Simulation summary

1. Cl₆LiRb₂Ti (space group P3̄m1): MACE-MPA-0 (machine-learned potential) (remark: without LO-TO splitting) top optical phonon 357 cm⁻¹
2. Ag₄Au₂In₃Sn (space group Amm2): vdW-DF3-opt2 (remark: doubtful: it includes the strain energy of another functional's geometry) energy of formation -0.02 eV per atom
3. Na2AgPbCl6 (space group R3), S substituting for Cl (site 2 of 2), 1 in 24: DFT-HSE06 (remark: doubtful: it includes the strain energy of another functional's geometry) substitution energy 1.99 eV
4. Co2Ga2Sn (space group P-3m1): r2SCAN+rVV10 volume 14.6 Å³ per atom
5. In₅P₄Sb (space group Cm), (010) surface plane, 8.5 Å film: DFT-r2SCAN ionization potential 5.28 eV
6. VSnS4 (space group P2/c), sheet, 2 layers: HISS (remark: doubtful: this k-mesh is coarse for a metal) electron affinity 5.92 eV
7. Ba₂MgSr (space group P4mm), (110) surface plane, 9.0 Å film: DFT-PBEsol surface energy 0.40 J/m²
8. LaRhScSi₂ (space group I4̄m2): DFT-r2SCAN calculated band gap 0.00 eV
9. AgCu₂Pd₃ (space group P3̄m1), (101̄0) surface plane, 4.7 Å film: EAM (force field) surface energy 1.57 J/m²
10. δ-AuSn (space group P6₃/mmc): DFT-r2SCAN density of states within about 0.4 eV of the Fermi level 0.306 states/eV per atom
11. CaTi2O4-type magnesium aluminum oxide, Na substitutional on Al, 25% Na: r2SCAN+D3(BJ)-ATM calculated widest gap near the Fermi level 4.774 eV, calculated gap between filled and empty levels 0.000 eV
12. CuGeNO (space group Pmc2₁): SOGGA hole mass (harmonic mean over directions) 1.027 m_e
13. Cu₂La₂O₅ (space group Pbam), (100) surface plane, 5.4 Å film: DFT-PBEsol density of states within about 0.2 eV of the Fermi level 0.506 states/eV per atom
14. CrN₆TiZr₄ (space group P3m1), C substitutional on N (site 3 of 6), 1 in 24: DFT-r2SCAN density of states within about 0.4 eV of the Fermi level 0.299 states/eV per atom, spin polarisation near the Fermi level -10.82 %, net spin moment of the cell 8.824 μB, largest spin moment on one atom 2.372 μB
15. Pd5In2Ge (space group Pbam), (100) surface, 14.0 Å film: v2-sregTM density of states within about 0.2 eV of the Fermi level 0.378 states/eV per atom
16. Au6Ag2Ge (space group Cmmm), neutral Au-on-Ag antisite, 27-atom cell: DFT-HSE06 (remark: doubtful: the cells may differ in a second way, such as a distortion that only some of them made, so their differences needn't come from the stated change) density of states within about 0.4 eV of the Fermi level 0.248 states/eV per atom
17. CdHg₅S₂Te₄ (space group P3m1), P substitutional on Te (site 3 of 4), 1 in 12: DFT-r2SCAN substitution energy 1.05 eV
18. ZrSnS3Se (space group Imm2), neutral S-on-Se antisite, 24-atom cell: DFT-r2SCAN mean outward shift of the defect site's first shell of neighbours -0.019 Å, largest shift of a host atom 0.111 Å
19. BaMgPtGe2 (space group I-4m2), (100) surface, 8.8 Å film: DFT-PBEsol surface energy 0.87 J/m²
20. SrCaPdGa (space group Amm2): DFT (LDA) calculated band gap 0.00 eV
21. Ga₇InSe₅Te₃ (space group P3m1), neutral Te on the Se site (site 1 of 5), 48-atom cell, from the pure elements: r2SCAN+D3(BJ) defect formation energy 0.44 eV
22. Au₃GaMg₄ (space group P4/mmm), (110) surface plane, 4.6 Å film: DFT-r2SCAN work function 3.96 eV
23. SSe₅Zr₃ (space group P3m1): HSE06+D3(BJ) calculated widest gap near the Fermi level 1.026 eV, calculated gap between filled and empty levels 1.026 eV
24. Al₂CaPtZn (space group I4mm), Mg substitutional on Zn, 1 in 9: DFT (LDA) (remark: doubtful: it includes the strain energy of another functional's geometry) substitution energy 0.74 eV
25. Mo₂S₃Te (space group C2/m), neutral Mo on the Te site, 24-atom cell, from the pure elements: DFT-HSE06 (remark: doubtful: it includes the strain energy of another functional's geometry) defect formation energy 4.02 eV
26. TiIr (space group Cmcm), (010) surface, 4.1 Å film: r2SCAN+SOC (remark: doubtful: it includes the strain energy of another functional's geometry) surface energy 2.36 J/m²
27. Ge₃Sn (space group Cmcm), (001) surface plane, 8.3 Å film, hydrogen-capped: HISS calculated band gap 1.68 eV
28. ZrTiVN4 (space group Cmc21): PBEsol+DMFT largest lasting moment of a d shell in the paramagnet 0.188 μB, largest instantaneous moment of a d shell 1.613 μB, mass enhancement of the quasiparticles 1.220
29. GePd₃Y₄ (space group Pmm2): DFT-PBEsol density of states within about 0.4 eV of the Fermi level 0.712 states/eV per atom
30. cristobalite silicon dioxide (space group P4₁2₁2), neutral O monovacancy, 24-atom cell: LAK median energy of the optical transitions 13.24 eV
31. Ga₂MgTe₄ (space group I4̄), Bi substitutional on Mg, 1 in 5: r2SCAN+D3(BJ) (remark: doubtful: a missing or small moment may come from starting with too little spin, or none) substitution energy 3.22 eV
32. Cd₅S₄Se (space group I4̄), (100) surface plane, 9.3 Å film: HISS+SOC calculated band gap 2.34 eV